We ran r2SCAN on YPaIr2Ge4 (space group #71) and found that its spin polarisation of the current, negative for the minority spin is 0.0 %, its lowest plasma frequency of any direction is 1.54 eV, its highest plasma frequency of any direction is 2.84 eV, its resistivity times mean free path is 32.9 10⁻¹⁶ Ω m², its resistivity times mean free path, along the best axis is 21.9 10⁻¹⁶ Ω m² and its resistivity times mean free path, along the worst axis is 54.7 10⁻¹⁶ Ω m².
When RbPd5P3 (space group Cmcm) is calculated with a learned potential, quasi-harmonic to first order, on a structure that the potential relaxed and DFT didn't, the mean linear thermal expansion at 300 K by a learned potential is 15.5 10⁻⁶/K, the mean Grüneisen parameter at 300 K by a learned potential is 2.02, the thermal pressure coefficient at 300 K by a learned potential is 4.52 MPa/K, the thermal expansion along a at 300 K by a learned potential is 8.8 10⁻⁶/K, the thermal expansion along b at 300 K by a learned potential is 20.3 10⁻⁶/K and the thermal expansion along c at 300 K by a learned potential is 17.3 10⁻⁶/K.